Simulation summary

compound  case  functional  remark  result
bare W(110) slab  reaction MoO2Cl2 → MoO2Cl* + Cl* at a full inhibitor layer of butanethiol (bound by BuSH → C4H9S* + ½ H2; 6.1 per nm²), A = 1.48 nm², P = 10 Pa  transition-state theory on optB88-vdW//r2SCAN+rVV10  not checked against measurements; from a constrained structure, not a true saddle; the adsorbed precursor is ionized, so this holds only at about one per cell; the inhibitors move aside, over an unknown barrier; the top may be a constrained point on the way into the layer; with estimated vibrations  log10[k(400 °C)/s⁻¹] for the adsorbed precursor state reacting -8.7
clean (100) surface of TiN  reaction [C5H7O2]* + RuO4 → [C5H7O2]O2RuO2* at a full inhibitor layer of acetylacetone (enol) (bound by Hacac → C5H7O2* + ½ H2; 3.4 per nm²), A = 1.78 nm², P = 10 Pa  transition-state theory on r2SCAN+rVV10  not checked against measurements; each molecule is taken to wait as the bound ion; its electronic state is in doubt; the adsorbed precursor is ionized, so this holds only at about one per cell; with estimated vibrations  log10 of the pre-exponential factor for the reaction from the adsorbed state in s⁻¹ at 250 °C 10.8; log10[k(250 °C)/s⁻¹] for the adsorbed precursor state reacting 1.2
bare Ru(0001) slab  H2O adsorbed on a full inhibitor layer of 1-octanethiol (bound by OctSH → C8H17S* + ½ H2; 5.7 per nm²), simulation cell cross-section 1.57 nm²  transition-state theory on r2SCAN+rVV10  this method missed its lab check on layers' densities and losses  log10 of the first-order rate constant for molecular desorption in s⁻¹ at 150 °C 12.9
OH-terminated amorphous HfO2 (6.7 OH nm⁻²)  reaction [C5H7O2]* + Hf(MeCp)2Me2 → Me* + [C5H7O2]Hf(MeCp)2Me* (Hf(MeCp)2Me2 = dimethylbis(methylcyclopentadienyl)hafnium) at a full inhibitor layer of acetylacetone (enol) (bound by Hacac + OH* → C5H7O2* + H2O; 3.3 per nm²), less one molecule per cell,, A = 1.19 nm², P = 10 Pa  transition-state theory on optB88-vdW//r2SCAN+rVV10  not checked against measurements; an unconfirmed saddle; one patch of a glass that a learned potential made; with estimated vibrations  log10[k(250 °C)/s⁻¹] for the adsorbed precursor state reacting -8.8
bare Cu(110) slab  reaction [C4H9S]* + MoCl5 → Cl* + [C4H9S]MoCl4 at a full inhibitor layer of butanethiol (bound by BuSH → C4H9S* + ½ H2; 5.6 per nm²), less one molecule per cell,, simulation cell cross-section 1.08 nm²  rev-vdW-DF2//r2SCAN+rVV10  not checked against measurements  ΔE_rxn (separated reactants → separated products) -0.09 eV
OH-terminated amorphous SiO2 (4.1 OH nm⁻²)  bis(N,N'-diisopropylacetamidinato)cobalt adsorbed on a full inhibitor layer of (dimethylamino)trimethylsilane (bound by SiMe3(NMe2) + H* → SiC3H9* + C2H7N; 2.8 per nm²), simulation cell cross-section 1.45 nm²  optB88-vdW//r2SCAN+rVV10  not checked against measurements; one patch of a glass that a learned potential made; the slab has a lower form  adsorption energy for molecular (undissociated) adsorption, negative if favorable -1.17 eV
OH-terminated a-MoO3 (4.1 OH/nm²) as a model for molybdenum native oxide  reaction Ru(EtCp)2 → C14H17Ru* + H* (by C-H scission; Ru(EtCp)2 = bis(ethylcyclopentadienyl)ruthenium) at a full inhibitor layer of ethanol (bound by EtOH + OH* → C2H5O* + H2O; 3.4 per nm²), less one molecule per cell,, simulation cell cross-section 1.46 nm²  rev-vdW-DF2//r2SCAN+rVV10  not checked against measurements; from a constrained structure, not a true saddle; its electronic state is in doubt; one patch of a glass that a learned potential made  transition-state energy relative to the separated reactants 0.48 eV; change in transition-state energy due to the inhibitor (inhibited − uninhibited, most favorable site on each) 0.22 eV